aluminum substituted on the hafnium site at the 180° domain wall on (010) in ferroelectric Pca2_1 HfO2 (same tetragonal pattern either side, aligned polar layers, biaxial strain of -2% across the polar axis, charge state -1, defect position (0, 0, 0) relative to the non-polar parent cell, one defect per 52 Å² of wall) was studied in r2SCAN+rVV10, where its shortest Al bond length at the most stable site at the domain wall equals 1.81 Å, its net Bader charge of Al at its preferred position at the wall equals 2.59 e, its shortest aluminum bond in the energetically preferred domain equals 1.84 Å and its Bader atomic charge of Al in the domain where it is most stable equals 2.59 e.